trigonal GdO (space group P3m1) by r2SCAN (remark: the magnetic order is undecided) => total magnetic moment per atom 1.38 Bohr magnetons per atom
tetragonal Cu2ScSi2 (space group I4/mmm) by LDA => total magnetic moment per atom 0.00 Bohr magnetons per atom
monoclinic V2Pd2K2OS7 (space group P2_1) by r2SCAN+U+rVV10 => total magnetic moment per atom 0.00 Bohr magnetons per atom
triclinic Sn4MoLaBa10P12 (space group P1) by r2SCAN+rVV10 => total magnetic moment per atom 0.00 Bohr magnetons per atom
ilmenite-type VCuO3 (space group R-3) by r2SCAN+U => total magnetic moment per atom 0.00 Bohr magnetons per atom
In2Si2O7 (space group P21/c) by HSE06 => total magnetic moment per atom 0.00 Bohr magnetons per atom
Bi2GeO5 (space group Cmc21) by r2SCAN => total magnetic moment per atom 0.00 Bohr magnetons per atom
orthorhombic CsNO3 (space group Pnma) by r2SCAN+rVV10 => total magnetic moment per atom 0.00 Bohr magnetons per atom